formula  case  method  remark  charge state stable throughout the band gap of Si$_{0.75}$Ge$_{0.25}$ [e]
SiO2 on Si0.75Ge0.25(110) strained to Si  Si dangling bond (backed by three Si, a centre of the Pb family) with N in place of the Si near the interface, 1.0 Å into the Si0.75Ge0.25 from interface 1  TASK  one site in one model; shallow levels aren't counted  0.00